Computed values

Crystal & System & Method & Remark & Result \\
\hline
(001) silicon with a SiO$_2$ overlayer & Si dangling bond (backed by three Si, a model of the Pb1 centre) near the interface, 0.6 Å into the Si from interface 2, total charge 0, reaction: Si• + H2 → Si-H + H & r²SCAN+rVV10 + transition-state theory with a kT/h prefactor & one path at one site in one model; the same calculation in HSE06 missed its lab check & log10 of the ZPE-corrected forward rate constant in s⁻¹ at 125 °C 1.7; log10 of the ZPE-corrected forward rate constant in s⁻¹ at 400 °C 6.5 \\
Si dangling bond with mixed back-bonding (two C, one N) near nitrided-SiO$_2$-covered 4H-SiC(11$\bar{2}$0) & 0.6 Å into the 4H-SiC from interface 1, total charge 0, reaction: Si-H + HCl → Si-Cl + H2 & r²SCAN + transition-state theory with a kT/h prefactor & one path at one site in one model; not checked against measurements & log10 of the ZPE-corrected forward rate constant in s⁻¹ at 125 °C 6.2; log10 of the ZPE-corrected forward rate constant in s⁻¹ at 400 °C 9.2; log10 of the backward rate constant in s⁻¹, including ZPE correction, at 125 °C -7.3; log10 of the backward rate constant in s⁻¹, including ZPE correction, at 400 °C 1.2 \\
ordinary Si-Si bond close to the interface of SiO$_2$ with Si$_{0.75}$Ge$_{0.25}$(001) coherently strained to Si & 1.6 Å into the Si0.75Ge0.25 from interface 1, total charge 0, reaction: Si-Si + HCl → Si-Cl + H-Si & r²SCAN + transition-state theory with a kT/h prefactor & one path at one site in one model; more than one step, with one saddle converged; not checked against measurements & log10 of the ZPE-corrected forward rate constant in s⁻¹ at 125 °C -3.4; log10 of the ZPE-corrected forward rate constant in s⁻¹ at 400 °C 3.5; log10 of the backward rate constant in s⁻¹, including ZPE correction, at 125 °C 2.6; log10 of the backward rate constant in s⁻¹, including ZPE correction, at 400 °C 7.0 \\